Calculated properties

| crystal | symmetry | system | measured | method | remark | result |
|---|---|---|---|---|---|---|
| orthorhombic perovskite BTO (100) surface | - | half a layer of BaO termination above TiO2 | - | r²SCAN | - | filled surface states above valence top 0.10 eV; tensile surface stress averaged over directions 1.3 N/m |
| dibarium trisilicate (Ba2Si3O8) | P21 | Al replacing Si (AlSi), at (0.47, 0.53, 0.81), Wyckoff 2a | - | r2SCAN with HSE06 band edges | - | unpaired electrons (charge 0) 1; unpaired electrons (charge -1) 0.00 |
| Sr3Mg2Cu2P4 (0001) surface | P-3m1 | Mg termination above P | - | r²SCAN | - | surface energy 0.77 J/m2 |
| Mg8AgZn2 (100) surface | C2/m | half a layer of Mg termination above Mg and Ag | - | r²SCAN | - | work function 3.82 eV |
| Pb0.75V0.25O | P4/nmm | random alloy | - | r2SCAN+rVV10 | - | volume 18.5 Å³/atom |
| Ca2SnS4 | Pnma | (010) surface, ending in half a plane of Ca over S, from the bulk band edges | - | HSE06 | - | ionization energy 6.32 eV |
| zinc blende gallium(III) arsenide | F-43m | diffusion of interstitial P, q = +1 | - | HSE06 | - | migration barrier (in all three dimensions) 0.72 eV |
| CeYbSe3 (001) surface | Cmcm | CeSe termination above Se | - | r2SCAN+rVV10 | - | work function 4.24 eV |
| A-lanthana | - | Si-Hf pair (SiLa–HfLa) | - | HSE06 | - | binding energy (positive if they attract) (Fermi level at mid-gap) 0.34 eV |
| Na3SbO3 (310) surface | I-43m | Na (out of NaO) termination above O (out of NaO), Sb, Na (out of NaSb), half a layer of Na2O2, O, Na (out of NaO), Na (out of NaO), O (out of NaO), O (out of NaO) and O, from the bulk band edges | - | r²SCAN | - | ionization energy 4.28 eV |
| thulium(III) nitrate (Tm(NO3)3) | P21/c | - | - | r2SCAN+rVV10 | - | layer spacing in the crystal 10.81 Å; shortest contact between layers 2.87 Å |
| α-molybdenum(VI) oxide | - | - | - | r2SCAN+rVV10 with HSE06 band edges | - | p type limit above valence band 1.20 eV |
| BiAsS3 | Pnma | - | - | r2SCAN+rVV10 | - | volume 23.5 Å³/atom |
| GeSi3O8 | P3221 | Al on Ge's site | - | r2SCAN with HSE06 band edges | further charges may be stable | emission width at 300 K (electron capture at charge 0) 0.85 eV |
| α-quartz GeO2 | P3121 | Si on Ge's site next to interstitial H | - | PBE0 | the host may rearrange around Si_Ge–H_i(-1) | transition level above valence band (+1/-1) 5.16 eV |
| Cu2MgSiSe4 (105) surface | I-42m | Cu termination above Se and Mg and, on the other side, Se termination above Cu, Si, Se and Se | - | r²SCAN | - | mean surface energy 0.44 J/m²; empty surface states below conduction bottom 0.37 eV; mean tensile surface stress averaged over directions 0.2 N/m |
| ZnIn2SnAs4 | I-42m | (001) surface, ending in half a plane of In over 2 As | - | r2SCAN+rVV10 | - | surface energy 0.94 J/m2 |
| zinc blende indium(III) antimonide (100) surface | F-43m | half a layer of In termination above Sb, from the bulk band edges | InSb (cubic, F-43m): electron affinity = 4.59 eV | HSE06 | - | electron affinity 4.23 eV |
| Sc7Ga2Te2 | Imm2 | pair of Ga_Te and Te_Ga antisite defects, charge: 0 | - | r²SCAN | - | energy to exchange two nearby atoms 0.72 eV |
| Ba2AgTeO6 | I4/m | (001) surface, ending in half a plane of Ba over O | - | r²SCAN | - | surface energy 1.00 J/m2 |
| Cu2MgGeSe4 (101) surface | I-42m | half a layer of Mg termination above Se | - | r²SCAN | - | outer atoms move out from slab middle (Mg) -1.68 Å |
| In1.25Al0.75O3 | R-3c | random alloy | - | r²SCAN | - | volume 11.1 Å³/atom |
| AgMoO2(PO4) | P21/c | C replacing O (CO), crystallographic site 4e at (0.04, 0.16, 0.76), synthesis conditions most favoring the defect | - | r2SCAN with HSE06 band edges | - | formation energy with Fermi level at valence band top (charge +1) 2.72 eV |
| Cs(C2HO4)(C2H2O4)·2H2O | P-1 | (100) surface, ending in CsH (out of CsH2) over O, from the bulk band edges | - | HSE06 | - | ionization energy 7.31 eV |